Simulation summary

r2SCAN gives the cadmium polonide(110) surface (space group F4̄3m) an ionization energy of 5.05 eV.